DFT results

According to RPBE, a (11-20)-oriented CuPt-ordered In0.5Ga0.5As surface (space group R3m) (slab thickness = 6.2 Å) has an IP of 4.75 eV.
According to SCAN, a (010)-oriented Al2Se3 surface (space group Cc) (slab thickness = 13.4 Å) has an IP of 6.31 eV.
According to LDA, a sheet of As2Te3 (space group C2/m) (layer count 2) has an IP of 4.93 eV.
According to PBE0@PBE, a (010)-oriented ordered Mg0.25Cd0.25Zn0.5Te surface (space group Cm) (slab thickness = 8.8 Å) has an IP of 6.23 eV.
At the PBEsol level, the (11-20) surface of TiBi2AlO6 (space group R-3) (5.5 Å film) shows an IP of 3.59 eV.
According to PBE, a (10-11)-oriented ilmenite-type NaNbO3 surface (slab thickness = 4.5 Å) has an IP of 6.47 eV.
At the BLYP level, a (110)-oriented zircon-type LuVO4 surface (slab thickness = 7.5 Å) shows an IP of 7.17 eV.
At the r2SCAN+D3(BJ) level, a sheet of As2Se3 (space group C2/m) (layer count 2) shows an IP of 5.23 eV.
At the PBEsol level, a (11-20)-oriented Cu2InScO4 surface (space group P-3m1) (slab thickness = 8.1 Å) shows an IP of 4.38 eV.
According to optB88-vdW, the (010) surface of AlGaAs2 (space group Cm) (11.9 Å film) has an IP of 5.29 eV.
At the PBE level, a (110)-oriented chalcopyrite CuInS2 surface (space group I-42d) (slab thickness = 9.7 Å) shows an IP of 5.09 eV. Measurements on CuInS2 (I-42d) find an ionisation energy of 5.05 eV.
At the PBE0@PBE level, a sheet of MoSSe (space group Pm) (1-layer) (remark: doubtful) shows an IP of 6.54 eV.
According to PBE+D3(BJ), a sheet of ordered AlSe0.5S0.5 (space group R3m) (1-layer) has an IP of 6.06 eV.
According to PBE+D3(BJ), a sheet of Ge5SiAsP5 (space group Cm) (1 layer) (remark: doubtful) has an IP of 5.63 eV.
At the rSCAN level, a (110)-oriented B1 PbS surface (slab thickness = 10.6 Å) shows an IP of 4.55 eV. Experiment gives PbS (Fm-3m) an ionisation energy of 5 eV (photoemission threshold).
At the PBE level, a (11-20)-oriented Mg2BeCd2Te5 surface (space group R3m) (slab thickness = 4.5 Å) shows an IP of 5.76 eV.
At the HSE06@PBE level, a (110)-oriented chalcopyrite AgInS2 surface (slab thickness = 4.1 Å) shows an IP of 6.81 eV.
At the LDA level, a (11-20)-oriented CuPt-ordered GaP0.5As0.5 surface (space group R3m) (slab thickness = 3.9 Å) shows an IP of 5.52 eV.
According to r2SCAN, the (100) surface of BaCdPF (space group P4/nmm) (10.9 Å film) has an IP of 3.75 eV.
At the PBE level, the (010) surface of Ge5Si (space group Imm2) (18.2 Å film, hydrogen-capped) shows an IP of 4.37 eV.
According to HSE06@PBE, a (010)-oriented ordered Cd0.75Zn0.25Se surface (space group Cm) (slab thickness = 6.3 Å) has an IP of 6.42 eV.
At the PBE level, a (110)-oriented thortveitite-type Sc2Si2O7 surface (slab thickness = 10.2 Å) shows an IP of 7.32 eV.
According to optB88-vdW, a sheet of ordered In0.5Ga0.5Se (space group P63mc) (layer count 2) (remark: doubtful) has an IP of 5.98 eV.
According to PBEsol, a (010)-oriented Nb2O5 surface (space group Pmmn) (slab thickness = 13.0 Å) has an IP of 5.59 eV. Experiment gives Nb2O5 (phase not stated) an ionisation energy of 7.79 eV.
According to PBE, the (010) surface of GaAl2PAs2 (space group Imm2) (12.0 Å film) has an IP of 5.26 eV.
According to LDA, a (010)-oriented NaBS2 surface (space group P21/c) (slab thickness = 8.2 Å) has an IP of 5.11 eV.
At the PBEsol level, a (010)-oriented ordered Sn0.5Si0.5O2 surface (space group Cmmm) (slab thickness = 12.9 Å) shows an IP of 7.32 eV.
According to PBEsol, a (110)-oriented xenotime-type ScPO4 surface (slab thickness = 9.3 Å) has an IP of 7.86 eV.
According to rVV10, the (110) surface of rock-salt PbSe (space group Fm-3m) (8.8 Å film) has an IP of 4.81 eV.
According to rSCAN, a (100)-oriented ordered In0.4Ga0.6As surface (space group Imm2) (slab thickness = 8.4 Å) has an IP of 5.24 eV.
At the rev-vdW-DF2 level, a sheet of ScGe2SbSe5 (space group P3m1) (1-layer) (remark: doubtful) shows an IP of 6.35 eV.
At the PBEsol level, the (100) surface of Ge4S3Se5 (space group C2) (15.3 Å film) shows an IP of 5.67 eV.